Computed values

compound  space group  case  theory  remark  result
Pd6SnBi2  #8  As at the Sn position (As_Sn), 1 in 4  HSE06  doubtful  substitution energy 1.21 eV
hcp Ni  P63/mmc  Sn substituting for Ni, 1 in 36  r2SCAN+rVV10  -  density of states within about 0.4 eV of the Fermi level 1.374 states/eV per atom; spin polarisation near the Fermi level -74.74 %; largest spin moment on one atom 0.761 μB
Sc2Te  -  (100) film, about 8 Å thick, with Hf for the outermost Sc  PBEsol  -  density of states within about 0.2 eV of the Fermi level 1.413 states/eV per atom
CaI2  -  Br substituting for I in a sheet, 1 in 24  HSE06  -  theoretical widest gap near the Fermi level 5.105 eV; theoretical gap between filled and empty levels 5.105 eV